Calculations on BaNiPdSb2 in I-4m2 with r2SCAN meta-GGA yield a calculated band-gap energy of 0.00 eV.

With r2SCAN meta-GGA, we obtain for PuAuAs₂ in P4/nmm a calculated band-gap energy of 0.00 eV.

Calculations on KNa₂PrCl₆ in R3 with r²SCAN+rVV10 (remark: 4f levels left out) yield a calculated band-gap energy of 5.60 eV.

Calculations on NiP4O11 in P21/c with HSE06 hybrid DFT yield a calculated band-gap energy of 6.16 eV.

With HSE06 hybrid DFT, we obtain for Zn₄V₂O₉ in P3̄c1 a calculated band-gap energy of 2.84 eV.

Calculations on Rb₃Ge₂TaO₈ in P3̄m1 with HSE06 hybrid DFT yield a calculated band-gap energy of 4.92 eV.

Calculations on Tl₂PbMgBr₆ in P2₁/c with r²SCAN+rVV10 yield a calculated band-gap energy of 3.39 eV.

With r2SCAN meta-GGA, we obtain for GdGa in Cmcm a calculated band-gap energy of 0.00 eV.

Calculations on Sc₂S₃ (scandium(III) sulfide) in R3̄m with r²SCAN+rVV10 yield a calculated band-gap energy of 2.00 eV. Experiment gives Sc2S3 (Fddd) a band gap of 2.8 eV.

With r2SCAN meta-GGA, we obtain for MgRh₄Zn₂In in P4/mmm a calculated band-gap energy of 0.00 eV.

With HSE06 hybrid DFT, we obtain for DyCo(CN)₆·4H₂O in Cmcm (remark: 4f levels left out) a calculated band-gap energy of 6.76 eV.

With r²SCAN+rVV10, we obtain for Ba₈BiP₄ in C2/m a calculated band-gap energy of 0.00 eV.

With HSE06 hybrid DFT, we obtain for CsLi2TaSe4 in Ama2 a calculated band-gap energy of 3.02 eV.

With HSE06 hybrid DFT, we obtain for Ge₂O₃(SO₄) in Pmn2₁ a calculated band-gap energy of 5.44 eV.

With r2SCAN meta-GGA, we obtain for Rb₃CoO₂ in Pnma a calculated band-gap energy of 1.45 eV.

With HSE06 hybrid DFT, we obtain for C₈H₁₆N₂O₁₂Se₂V₂ in P1̄ a calculated band-gap energy of 3.68 eV.